Simulation summary

1. CuAl2 (I4/mcm), free-standing 0.8 nm thick (100) film, 8 atomic layers, both faces Al-terminated and cut 1.09 Å above the next Al layer, with 3.5 N atoms/nm² adsorbed in an ordered layer on the top face, 300 K, current along [010]: PBEsol on rescaled r2SCAN geometries (remark: not checked against measurements; partly reconstructed from the ideal cut) Sharvin conductance per unit width 5.52 G₀/nm, G_ballistic/A 0.534 ×10¹⁵ S/m², ballistic conductance per unit area normalised by its bulk value 0.560, fraction of bulk conductivity at the same constant scattering time 0.312, G_bal/G_bal,clean along the same crystal direction 0.702
2. HfSi2 (Cmcm), free-standing 0.47 nm thick (110) film, 8 atomic layers, both faces Si-terminated and cut 0.38 Å above the next Si layer, 300 K, current along [1-10]: r²SCAN (remark: not checked against measurements) ballistic conductance per unit width at E − E_F = -0.2 eV 2.23 G₀/nm, ballistic conductance per unit width at E − E_F = -0.1 eV 2.08 G₀/nm, ballistic conductance per unit width at E − E_F = +0.1 eV 2.09 G₀/nm, ballistic conductance per unit width at E − E_F = +0.2 eV 2.36 G₀/nm
3. Pt (Fm-3m), free-standing 1.13 nm thick (111) film, 5 atomic layers, with 7.5 F atoms/nm² adsorbed in an ordered layer on the top face, 300 K, current along [1-21]: PBEsol + non-self-consistent spin-orbit coupling (remark: not checked against measurements) ballistic conductance per unit width at E − E_F = -0.2 eV 19.5 G₀/nm, ballistic conductance per unit width at E − E_F = -0.1 eV 20.7 G₀/nm, ballistic conductance per unit width at E − E_F = +0.1 eV 16.9 G₀/nm, ballistic conductance per unit width at E − E_F = +0.2 eV 15.3 G₀/nm
4. Ru (P63/mmc), free-standing 1.17 nm thick (10-10) film, 10 atomic layers, both faces Ru-terminated and cut 0.78 Å above the next layer, with 8.7 Cl atoms/nm² adsorbed in an ordered layer on the top face, 300 K, current along [0001]: RPBE on rescaled r2SCAN geometries (remark: not checked against measurements; functionals differ widely on its moments; the adsorbed atoms are so close that they probably repel and overlap) ballistic conductance per unit width at E − E_F = -0.2 eV 14.2 G₀/nm, ballistic conductance per unit width at E − E_F = -0.1 eV 14.2 G₀/nm, ballistic conductance per unit width at E − E_F = +0.1 eV 13.8 G₀/nm, ballistic conductance per unit width at E − E_F = +0.2 eV 17.1 G₀/nm
5. Mo3Al (Pm-3n), free-standing 0.19 nm thick (100) film, 1 atomic layer, both faces Al/Mo-terminated, 300 K, current along the less conductive in-plane <100> axis: PBEsol on rescaled r2SCAN geometries (remark: not checked against measurements; functionals differ widely on its moments; very sensitive to the Fermi level) Sharvin conductance per unit width 2.74 G₀/nm, G_ballistic/A 1.15 ×10¹⁵ S/m², ballistic conductance per unit area normalised by its bulk value 2.07, fraction of bulk conductivity at the same constant scattering time 1.63
6. palladium silicide (PdSi) (Pnma), free-standing (001) nanofilm (thickness 0.61 nm), 8-atomic-layer slab, both surfaces Si-terminated, unrelaxed spacing of 0.73 Å to the subsurface Pd layer, T = 300 K, transport along [010]: r²SCAN (remark: not checked against measurements) ballistic conductance per unit width at E − E_F = -0.2 eV 7.08 G₀/nm, ballistic conductance per unit width at E − E_F = -0.1 eV 6.65 G₀/nm, ballistic conductance per unit width at E − E_F = +0.1 eV 5.64 G₀/nm, ballistic conductance per unit width at E − E_F = +0.2 eV 5.57 G₀/nm
7. Os (P63/mmc), free-standing 1.08 nm thick (0001) film, 5 atomic layers, with 7.7 N atoms/nm² adsorbed in an ordered layer on the top face, 300 K, current along [1-100]: RPBE on rescaled r2SCAN geometries (remark: not checked against measurements) Sharvin conductance per unit width 16.9 G₀/nm, G_ballistic/A 1.20 ×10¹⁵ S/m², ballistic conductance per unit area normalised by its bulk value 1.08, fraction of bulk conductivity at the same constant scattering time 0.729, G_bal/G_bal,clean along the same crystal direction 0.779
8. Cu-Al compound Cu2Al3 (P-3m1), free-standing (11-20) nanofilm (thickness 1.23 nm), conduction along [0001] at 300 K, 6 atomic planes thick: PBEsol on rescaled r2SCAN geometries (remark: not checked against measurements) ballistic conductance per unit width at E − E_F = -0.2 eV 8.39 G₀/nm, ballistic conductance per unit width at E − E_F = -0.1 eV 8.34 G₀/nm, ballistic conductance per unit width at E − E_F = +0.1 eV 8.41 G₀/nm, ballistic conductance per unit width at E − E_F = +0.2 eV 8.50 G₀/nm
9. molybdenum phosphide (MoP) (P-6m2), free-standing (10-10) nanofilm (thickness 1.12 nm), 8 atomic planes, asymmetric terminations, P-terminated upper surface with an ordered array of 9.7 O adatoms per nm², 300 K, current parallel to [0001]: RPBE on rescaled r2SCAN geometries (remark: not checked against measurements) ballistic conductance per unit width at E − E_F = -0.2 eV 7.34 G₀/nm, ballistic conductance per unit width at E − E_F = -0.1 eV 7.31 G₀/nm, ballistic conductance per unit width at E − E_F = +0.1 eV 6.97 G₀/nm, ballistic conductance per unit width at E − E_F = +0.2 eV 6.73 G₀/nm
10. titanium silicide (TiSi2) (Fddd), free-standing (010) nanofilm (thickness 0.62 nm), shortest axis: a, longest axis: c, atomic layers: 9, termination: Si on both faces (cut 0.72 Å above the next Ti layer), top-face adsorbate: ordered O, coverage: 4.9 atoms/nm², temperature: 300 K, transport direction: [10-1]: RPBE on rescaled r2SCAN geometries (remark: not checked against measurements; very sensitive to the Fermi level) Sharvin conductance per unit width 1.69 G₀/nm, G_ballistic/A 0.210 ×10¹⁵ S/m², ballistic conductance per unit area normalised by its bulk value 0.365, fraction of bulk conductivity at the same constant scattering time 0.110, G_bal/G_bal,clean along the same crystal direction 0.464
11. platinum silicide (Pt2Si) (I4/mmm), free-standing (101) nanofilm (thickness 1.32 nm), 12-atomic-layer slab, both surfaces Pt-terminated, unrelaxed spacing of 0.82 Å to the subsurface Si layer, T = 300 K, transport along [010]: PBEsol + non-self-consistent spin-orbit coupling on rescaled r2SCAN geometries (remark: not checked against measurements) Sharvin conductance per unit width 6.43 G₀/nm, G_ballistic/A 0.380 ×10¹⁵ S/m², ballistic conductance per unit area normalised by its bulk value 0.791, fraction of bulk conductivity at the same constant scattering time 0.590
12. tungsten nitride (W2N) (I4_1/amd), free-standing (100) nanofilm (thickness 0.64 nm), conduction along [001] at 300 K, 3 atomic planes thick: PBEsol on rescaled r2SCAN geometries (remark: not checked against measurements) ballistic conductance per unit width at E − E_F = -0.2 eV 3.95 G₀/nm, ballistic conductance per unit width at E − E_F = -0.1 eV 4.57 G₀/nm, ballistic conductance per unit width at E − E_F = +0.1 eV 4.22 G₀/nm, ballistic conductance per unit width at E − E_F = +0.2 eV 5.24 G₀/nm
13. TaP (I41md), free-standing 0.57 nm thick (001) film, 4 atomic layers, unlike faces with the top one Ta-terminated, with 9 N atoms/nm² adsorbed in an ordered layer on the top face, 300 K, current along the less conductive in-plane <100> axis: PBEsol on rescaled r2SCAN geometries (remark: not checked against measurements) ballistic conductance per unit width at E − E_F = -0.2 eV 5.02 G₀/nm, ballistic conductance per unit width at E − E_F = -0.1 eV 6.27 G₀/nm, ballistic conductance per unit width at E − E_F = +0.1 eV 4.35 G₀/nm, ballistic conductance per unit width at E − E_F = +0.2 eV 3.71 G₀/nm
14. palladium silicide (Pd2Si) (P-62m), free-standing (0001) nanofilm (thickness 1.25 nm), film of 7 atomic layers at 300 K, two Pd/Si surface layers, each 1.75 Å from the adjacent Pd/Si layer as cleaved, current flow parallel to [11-20]: r²SCAN (remark: not checked against measurements) Sharvin conductance per unit width 4.05 G₀/nm, G_ballistic/A 0.252 ×10¹⁵ S/m², ballistic conductance per unit area normalised by its bulk value 0.704, fraction of bulk conductivity at the same constant scattering time 0.827
15. Au-Al compound AuAl2 (Fm-3m), free-standing (110) nanofilm (thickness 0.64 nm), conduction along [001] at 300 K, 3 atomic planes thick: PBEsol on rescaled r2SCAN geometries (remark: not checked against measurements) Sharvin conductance per unit width 6.37 G₀/nm, G_ballistic/A 0.776 ×10¹⁵ S/m², ballistic conductance per unit area normalised by its bulk value 1.04, fraction of bulk conductivity at the same constant scattering time 0.817
16. niobium arsenide (NbAs) (I4_1md), free-standing (100) nanofilm (thickness 1.73 nm), conduction along [001] at 300 K, 10 atomic planes thick: r²SCAN (remark: not checked against measurements; magnetic here, unlike the bulk, perhaps spuriously; functionals differ widely on its moments) ballistic conductance per unit width at E − E_F = -0.2 eV 2.86 G₀/nm, ballistic conductance per unit width at E − E_F = -0.1 eV 2.22 G₀/nm, ballistic conductance per unit width at E − E_F = +0.1 eV 2.31 G₀/nm, ballistic conductance per unit width at E − E_F = +0.2 eV 2.62 G₀/nm